According to r2SCAN+rVV10, the reaction MoCl5 → MoCl4(CH3)* + Cl* (in which the surface's Si-C bond parts, with what it took from the surface in brackets) on amorphous SiO2 with 4.1 Si-CH3 per nm² (1.45 nm² cell) (remark: may include the release of crowding strain; one patch of a glass that a learned potential made; the slab may have a lower form) has an interatomic distance across the newly formed Cl–Si bond in the relaxed product of 2.05 angstrom.